Calculated properties

Crystal	Symmetry	System	Functional	Closest O-Ru contact [Å]
Ru	P6$_3$/mmc, no. 194	Ta_Ru-O_i pair, 96-site supercell, 3.13 Å apart, sharing 2 host neighbours, O beside 4 Ru	r2SCAN	1.88